LAK on r²SCAN geometries gives an In atom (bonded to 6 O at 2.05 to 2.49 Å) in a-In-Ga-O (cation ratio In:Ga = 3:1) (pristine structure from quench run 7) (remark: such values missed their lab check, which had only other elements; a learned potential made the glass) an indium-115 quadrupolar coupling C_Q of -205 MHz. r²SCAN+rVV10//rev-vdW-DF2 gives NH3 adsorbed on CH2CHCH2-precovered Ru(0001) with 2.9 CH2CHCH2 per nm² (slab cell with a surface area of 1.02 nm²) (remark: the same calculation in rev-vdW-DF2 missed its lab check on clean surfaces) an energy of adsorption (negative = exothermic) of -0.79 eV and a change in E_ads with respect to the pristine surface (positive = less strongly bound) of 0.51 eV.